Computed values

compound & symmetry & theory & formation energy [eV/atom] \\
\hline
Ta6AuPd & Pm-3 & SevenNet-l3i5 (machine-learned potential) & -0.1 \\